Al(acac)(CH3)/Ru(10-15) adsorption complex, acac: acetylacetonate by r2SCAN+rVV10//rev-vdW-DF2 (remark: the same calculation in rev-vdW-DF2 missed its lab check; some starts fell apart, so it may be short-lived) => energy of formation from Al(s), CH4(g), H2O(g) and H2(g) 1.25 eV
cyclo[C(CH2CH3)CH2CHCHCHCH](ads) on Mo(321) by RPBE//rev-vdW-DF2 (remark: the same calculation in rev-vdW-DF2 missed its lab check) => formation energy referenced to gas-phase CH4 and H2 7.70 eV